Simulation summary

## alpha-cristobalite SiO2 (101) surface, single silanol coverage 4.9 /nm², reaction O-Si(nPr)Cl2* + H2O + H2O → O-Si(nPr)Cl(OH)* + HCl + H2O (co-reactant's ligand exchange; following O-H* + Si(nPr)Cl3 → O-Si(nPr)Cl2* + HCl; the grafted Si is bonded to one O of the surface), cell cross-section 1.63 nm² parallel to the surface
HSE06-D3(BJ)//r2SCAN+rVV10 results
remark: not checked against measurements
pre-reaction co-adsorption energy of both molecules, negative for binding: -1.15 eV
reaction energy after desorption of the gaseous product, relative to the separated reactants: -0.16 eV
reaction energy from separated reactants to separated products, best site found: -0.27 eV
E(adsorbed products) − E(separated reactants), before desorption: -0.99 eV
total desorption energy of the two gaseous products: 0.83 eV

## am-Ga2O3, Ga atom (bonded to 5 O at 1.88 to 2.01 Å) (the 3rd highest in coupling of 3 such), sample 3, generated by quenching, no defect introduced
r2SCAN with semicore states results
remark: such values missed their lab check; a learned potential made the glass
⁷¹Ga C_Q: -13.5 MHz

## surface reaction MoO2Cl2_ads → MoO2Cl_ads + Cl_ads on Mo(110) with 10.7 × 10¹⁴ cm⁻² of preadsorbed H, 1.12 nm² of surface per periodic cell
rev-vdW-DF2 results
remark: this method missed its lab check on clean surfaces' barriers; the layer rearranges into a higher form than its reference, and a lower one may exist; it may split as it lands
Ea from the adsorbed reactant: 0.43 eV

## Si0.5Ge0.5(100) with Si–OH and Ge–H on every dimer, alternating sides along the dimer row, surface Si atom (bonded to O, 2 Si and Ge; 1.6 Å below the surface's top heavy atom)
r2SCAN+rVV10 results
remark: one random arrangement of the alloy
bonded Si–O distance: 1.66 angstrom
Si-Si bond length (min): 2.35 angstrom
maximum bond distance r_max(Si–Si): 2.37 angstrom
bonded Si–Ge distance: 2.47 angstrom

## gas-phase reaction ZnMe(OH) → Zn(OH) + Me
a collision-limit estimate on ωB97M(2)//PBE0-D3(BJ) results
remark: not checked against measurements
log10 of an upper bound on the high-pressure rate constant in s⁻¹ at 200 °C: -18.2
log10 of an upper bound on the high-pressure rate constant in s⁻¹ at 300 °C: -12.0
log10 of an upper bound on the high-pressure rate constant in s⁻¹ at 400 °C: -7.6

## NH2/NH-terminated β-Si3N4(0001) with 6.0 NH2 nm⁻² and 6.0 NH nm⁻², C atom (in C6H16HfN2; bonded to 3 H and C; one of 2 alike) of the adsorbed product of the step N-H* + N-Hf(NEtMe)3* → (N)2Hf(NEtMe)2* + HNEtMe (earlier: Hf(NEtMe)4 binds at N-H and loses NEtMe as HNEtMe), coverage = 0.67/nm2
r2SCAN ΔSCF on r2SCAN+rVV10 geometries results
remark: not checked against measurements; the product may have lower forms
BE(C 1s) − BE(C 1s of C bonded to 3 H and one C in Hf(NEtMe)4 gas): -1.21 eV
initial-state part of the C 1s shift (relative to C bonded to 3 H and C in gaseous Hf(NEtMe)4): -0.40 eV
final-state (screening) part of the C 1s shift (relative to C bonded to 3 H and C in gaseous Hf(NEtMe)4): -0.81 eV

## P-3m1 Pt2Al3(01-12) with one adsorbed H atom per cell, 151 Å² surface supercell
DFT (r2SCAN) results
mean Al-H bond length between added atoms and substrate: 1.79 angstrom

## Zr(NMe2)4 adsorbed on bare Ta(110), molecular adsorption, coverage 0.81 nm⁻²
r2SCAN+rVV10 results
net Bader charge of the adsorbate: -0.70 e
adsorbate-induced work function change: -1.84 eV

## Ga(OH)2(H2O)–PH2 + H2O (aqueous Ga–P cleavage, GaP cluster model), no further explicit waters, etchant at 1 mol/L, hydrolysis
B3LYP-D4/C-PCM results
remark: this method missed its lab check; the metal has fewer neighbors than in many solids, so may react far more easily than its film; the metal may hold too few waters; ωB97M-V's barriers on metals are below measured ones
Gibbs free energy increase at 25 °C between the two points that define the ωB97M-V barrier: 72.3 kJ mol⁻¹

## amorphous hydrogenated silicon carbonitride (a-SiCN:H) containing 21 at.% hydrogen (Si46N32C26H28 model), reaction Si-N + HF → Si-F + H-N of one molecule with one Si-N bond, at one 1.77 Å bond picked for a low transition state, with the attacked Si bonded to 1 H and 3 N, and the leaving N to 3 Si at angles of 113° and 116° to the bond, at the transition state
r2SCAN+rVV10 results
remark: the glass is a bond-switching model
net Bader charge of the silicon atom under attack: 2.98 e
Bader charge on the leaving N atom: -2.12 e
Bader charge on the F atom of the molecule: -0.82 e
QTAIM charge of the transferred H atom: 0.55 e

## hafnon (hafnium orthosilicate), V_{O}–V_{Si} pair, charge -1, spin 1/2, about C1 symmetry, nucleus: O with 2 Hf at 1.92 to 1.99 Å, 2.58 Å from the atom with the most spin
r2SCAN on HSE06 geometries results
remark: this charge is never the stable one
nuclear quadrupole coupling constant of ¹⁷O: 1.75 MHz
integrated spin magnetization in the atom's Voronoi volume: 0.030 electrons

## Al(CH3)ClF* -> Al(CH3)Cl* + F* on γ-TiAl(110) with Al termination
r2SCAN+rVV10//rev-vdW-DF2 results
remark: this method puts whole depositions too far uphill; the slab's lower magnetic state isn't used
reaction energy E_rxn, non-interacting separate adsorbates: 0.47 eV

## polar o-phase (Pca21) ZrO2 (001) film with 6 layers of metal ions and vacuum on both sides, 1 H2O added per 27 Å² cell on each of the two surfaces, polar c axis, (+) and (−) faces those of the as-cut slab
PBEsol on r2SCAN+rVV10 geometries results
remark: not checked against measurements
ΔE_bulk of the parent phase relative to the m-phase (P21/c): 52.3 meV per cation

## O_i in a-In-Zn-O (In:Zn = 1:3), at a site where it rests at charge 0 as a peroxide ion, with O bonded to Zn at 2.08 Å, In at 2.27 Å, and O bonded to Zn at 2.02 Å, Zn at 2.02 Å, Zn at 2.05 Å
HSE06 (relaxed in HSE06) results
remark: a learned potential made the glass; not checked against measurements, and a related check on crystals missed; one site in one model; includes a lasting rearrangement of the glass
acceptor level (0/-1) below Ec: 0.12 eV
double acceptor level (-1/-2) below Ec: 1.17 eV
transition level (0/-2) above Ev: 1.34 eV
acceptor level (0/-1) above Ev: 1.87 eV
double acceptor level (-1/-2) above Ev: 0.81 eV

## atomic H adsorbed on fluorinated anatase TiO2(001), with 4.7 terminal F per nm², adsorbate loading of 0.78 per nm²
r2SCAN+rVV10 results
remark: a self-trapped state could be lower; the gap nearly closes, so it's sensitive to the cell and method; distant slab atoms move, so it may depend on the cell's size; the real surface's reconstruction is left out
net Bader charge of the adsorbate: 0.60 e
E_vac(after adsorption) − E_vac(before adsorption): -0.46 eV
absolute net spin population of the adsorbate from Hirshfeld analysis: 0.00 μB

## isolated slab with 5 metal-atom layers built from bulk P42/nmc HfO2 in the (101) orientation, orientation given for a 3.6 × 3.6 × 5.2 Å bulk cell, top and bottom each with 4 × (O exchanged for 2 F) per 45 Å²
r2SCAN+rVV10 results
remark: not checked against measurements; it may have no barrier to the lower form; only metastable; the k-mesh can miss a band edge
electron affinity (EA) based on the bulk conduction band edge, averaged over the top and bottom surfaces: 4.62 eV

## wz-Al0.75Sc0.25N:Ca,Ti with 8.33% Ca and 8.33% Ti as percentages of all cation sites, zero pressure, one Al28Sc12Ti4Ca4N48 SQS
DFT-PBEsol results
remark: the same calculation in r2SCAN+rVV10 missed its lab check
ε∞ perpendicular to c: 5.74
extraordinary component of the high-frequency dielectric tensor, E ∥ c: 6.09

## amorphous Al2O3 with 7.2 OH per 100 Å² of surface, reaction O-H* + SiH4 → O-SiH3* + H2, 1.11 nm² supercell, gas pressure 10 Pa
transition-state theory on HSE06-D3(BJ)//r2SCAN+rVV10 results
remark: r2SCAN+rVV10 missed its lab check on sticking probabilities; a higher saddle may lie on the way; an unconfirmed saddle; an upper limit; from a constrained structure, not a true saddle; includes a surface proton's move; one patch of a glass that a learned potential made; other bonds change too; the slab has a lower form
log₁₀ of the net reaction rate per surface site (s⁻¹) at 150 °C, side reactions ignored: -3.0
log₁₀ of the net reaction rate per surface site (s⁻¹) at 250 °C, side reactions ignored: -2.2
log₁₀ of the net reaction rate per surface site (s⁻¹) at 350 °C, side reactions ignored: -1.6
log₁₀ of the net reaction rate per surface site (s⁻¹) at 450 °C, side reactions ignored: -1.2

## Si(100) (2×1) reconstructed surface with every dimer atom capped by one H, reaction Si-H* + Ru(dmpd)2 → Si-Ru(dmpd)* + Hdmpd (with further changes of bonds; Ru(dmpd)2 = bis(2,4-dimethylpentadienyl)ruthenium), cell footprint 1.18 nm²
HSE06-D3(BJ)//r2SCAN+rVV10 results
remark: not checked against measurements; other bonds change too
overall energy change of reaction from isolated reactants to isolated products: -0.25 eV
energy required to desorb the gaseous product: 0.56 eV

## the reaction NH3* → NH2* + H* on Si-terminated MnP-type RhSi(011) (axes b < a < c)
harmonic transition-state theory on rev-vdW-DF2 results
remark: this method missed its lab check on barriers
log10(kf/s⁻¹) at 200 °C: 5.6
log10(kf/s⁻¹) at 300 °C: 6.8
log10(kf/s⁻¹) at 400 °C: 7.6
log10 of the reverse rate coefficient in s⁻¹ per surface site at 300 °C, for unit coverages of the reacting species: 5.5
log10 γ at 300 °C, γ = reaction probability per gas-surface collision: -0.1

## silicon (space group Fd-3m) substitutionally doped with aluminum to 3.9×10²⁰ atoms/cm³ (0.781 atomic percent), neutral dopants on a regular lattice, r2SCAN cell of the dopant-free crystal, SOC off
LAK on r2SCAN geometries results
remark: not checked against measurements
doping-induced shift of the lowest sublevel of the split valence band edge: -0.460 eV
spectral weight carried by the lowest component of the split valence band maximum: 8 %
doping-induced shift of the second-lowest VBM-derived level: 0.089 eV
spectral weight carried by the second-lowest component of the split valence band maximum: 91 %

## cyclo[CH(SiCl2)CHCHCHCH]* → cyclo[CH(SiCl)CHCHCHCH]* + Cl* on Co/Si-terminated CoSi(100)
RPBE//rev-vdW-DF2 results
remark: not checked against measurements
reaction energy E_rxn, non-interacting separate adsorbates: 0.03 eV

## +2 charge state of the peroxide created when holes self-trap in amorphous 10:1:1 In-Ga-Zn oxide
DD-PBE0 results
remark: a learned potential made the glass; not checked against measurements, and a related check on crystals missed
standard deviation of the (+2/0) charge transition level across sites at the top of the valence band: 0.13 eV
standard deviation of the (+2/0) charge transition level above the VBM, across sites at the top of the valence band: 0.09 eV

## Cu(111) with 1.1 I per nm² on its terrace, etch step *CuI + *I → CuI2(g) (the Cu is an adatom, and takes I from the terrace), 0.88 nm² cell
r2SCAN+rVV10 results
remark: not checked against measurements; the open-shell product is less sure
overall activation barrier including product desorption (maximum energy increase from any state to a subsequent one): 3.95 eV